DFT results

When La1 O6 Pb1 Ti2 (R32) (on the lattice of PbLaFe2O6) is calculated with DFT-PBE, the near-Fermi-level density of states (DOS, window half-width ≈ 0.2 eV) is 0.249 states/eV per atom. We ran DFT-PBEsol on bct Sn (I4/mmm) and found that its near-Fermi-level density of states (DOS, window half-width ≈ 0.2 eV) is 0.537 states/eV per atom, its average v_F is 14.97 10⁵ m/s, its arithmetic mean of the Voigt and Reuss shear moduli is 14.57 GPa, its Young's modulus (Voigt–Reuss–Hill average) is 40.20 GPa, its C11 is 62.45 GPa and its C12 is 47.91 GPa. In experiments on Sn (I41/amd), the Young's modulus is 55 GPa (polycrystal, rolled). In experiments on Sn (tetragonal, I41/amd), the shear modulus is 18.4 GPa. When Cu3 Sn1 (Fm-3m) (on the lattice of Ge3Sn) is calculated with PW91, the near-Fermi-level density of states (DOS, window half-width ≈ 0.2 eV) is 0.339 states/eV per atom and the average v_F is 8.363 10⁵ m/s. When Co1 Ni1 Si2 (Pmm2) is calculated with DFT (LDA), the near-Fermi-level density of states (DOS, window half-width ≈ 0.2 eV) is 0.488 states/eV per atom, the average v_F is 3.190 10⁵ m/s and the maximum site-projected spin moment is 0.002 μ_B. When Pd2CoNi (P-6m2) is calculated with DFT (LDA), the near-Fermi-level density of states (DOS, window half-width ≈ 0.2 eV) is 1.331 states/eV per atom, the average v_F is 2.570 10⁵ m/s, the spin polarization near the Fermi level is -76.32 % and the maximum site-projected spin moment is 1.901 μ_B. When A7 Sb (+2% biaxial strain in the (0001) plane, other dimensions held) is calculated with DFT-PBEsol (remark: doubtful), the near-Fermi-level density of states (DOS, window half-width ≈ 0.2 eV) is 0.069 states/eV per atom. When Ir1 Pt1 Si4 Ti2 (Pm) (+0.75% shear strain between [010] and [100]) is calculated with vdW-DF-C09, the near-Fermi-level density of states (DOS, window half-width ≈ 0.2 eV) is 0.443 states/eV per atom. When Co5 Mn1 Pd2 (P3m1) is calculated with DFT (LDA) (remark: doubtful), the near-Fermi-level density of states (DOS, window half-width ≈ 0.2 eV) is 1.179 states/eV per atom, the spin polarization near the Fermi level is -18.60 % and the maximum site-projected spin moment is 1.722 μ_B. When HfCoNi2Si4 (Pm) (-1% uniaxial strain along [100]) is calculated with WC, the near-Fermi-level density of states (DOS, window half-width ≈ 0.2 eV) is 0.481 states/eV per atom. We ran AM05 on Al1 Cu1 (P-6m2) (+2% uniaxial strain along [1-100], other dimensions held) and found that its near-Fermi-level density of states (DOS, window half-width ≈ 0.2 eV) is 0.248 states/eV per atom, its average v_F is 8.308 10⁵ m/s, its ΔE vs. the undeformed cell is 2.252 meV/atom and its stress along the uniaxial loading direction (positive for tension) is 3.138 GPa. When Ga1 In1 P1 Sb1 (P3m1) is calculated with DFT-PBEsol, the near-Fermi-level density of states (DOS, window half-width ≈ 0.2 eV) is 0.175 states/eV per atom. When Mo6 Ti1 (Fmmm) (-2.4% biaxial strain in the (010) plane) is calculated with DFT-PBEsol, the near-Fermi-level density of states (DOS, window half-width ≈ 0.2 eV) is 0.690 states/eV per atom and the average in-plane stress (tensile positive) is -10.75 GPa. We ran rSCAN on Pb5 Si1 Sn2 (P3m1) and found that its near-Fermi-level density of states (DOS, window half-width ≈ 0.2 eV) is 0.220 states/eV per atom. When As1 Ga2 N1 (P3m1) (on the lattice of Ga2NP) is calculated with DFT-PBEsol, the near-Fermi-level density of states (DOS, window half-width ≈ 0.2 eV) is 0.123 states/eV per atom. We ran DFT-r2SCAN on Nb1 S3 Te1 Ti1 (P3m1) (on the lattice of TiReS3Te) and found that its near-Fermi-level density of states (DOS, window half-width ≈ 0.2 eV) is 0.648 states/eV per atom. When V2TiC3 (P-3m1) (on the lattice of Ta2TiC3) is calculated with revPBE, the near-Fermi-level density of states (DOS, window half-width ≈ 0.2 eV) is 0.516 states/eV per atom.